Compound, Case, Functional, Remark, Result
"aqueous cleavage of the Si-H bond of Si(OH)-H on an edge of a ten-atom cage cut from silicon and capped with H, as on a (100) face (a cluster model of silicon) by water (helped by NH3)", "extra explicit waters: 3, etchant: 1 M, mechanism: associative, path: alternative to the lowest found", PBE0-D3(BJ)/SMD//B3LYP-D4, this method missed its lab check, Gibbs energy barrier at 25 °C (largest rise from the reactants or any minimum reached first) 68.8 kJ/mol
the aqueous cleavage of the Si-Si bond of SiF3-SiH2BH3⁻ (a cluster model of boron-doped silicon) by F⁻, "3 further explicit waters, etchant at 1 mol/L, associative path", ωB97M-V/C-PCM//B3LYP-D4, this method missed its lab check; continuum solvation is poor at so high a charge; a lower path may exist, "Gibbs energy barrier at 25 °C (largest rise from the reactants or any minimum reached first) 129.5 kJ/mol; log10 of the Eyring rate per bond in s⁻¹ (25 °C, 1 mol/L of etchant) -9.9"
"aqueous Ti(OH)₃-OTi(OH)₃ + HF reaction (Ti–O cleavage, TiO₂ cluster model)", "no extra explicit H2O, [etchant] = 1 M, pathway where the new group coordinates to the metal first", r2SCAN-D4/SMD//B3LYP-D4, "this method missed its lab check; the metal has fewer neighbors than in many solids, so may react far more easily than its film; the metal may hold too few waters; ωB97M-V's barriers on metals are below measured ones; forms with a further bridge, which can be much lower, were left out", "Gibbs energy barrier at 25 °C (largest rise from the reactants or any minimum reached first) 63.9 kJ/mol; log10 of the Eyring rate per bond in s⁻¹ (25 °C, 1 mol/L of etchant) 1.6"
reaction of HF(aq) with the low-k SiOCH model cluster Si(OH)₃-CH₃ that cleaves the Si–C bond, "4 further explicit waters, etchant at 1 mol/L, a second alternative to the lowest path found, dissociative path", LC-ωPBE-D3(BJ)/SMD//B3LYP-D4, "this method missed its lab check; rough, as a constrained structure stands in for a saddle", Gibbs energy barrier at 25 °C (largest rise from the reactants or any minimum reached first) 183.9 kJ/mol